Compound; Space group; Functional; Calculated VBM–CBM gap [eV]
BaP₁₅; P-1, triclinic; DFT-HSE06; 0.0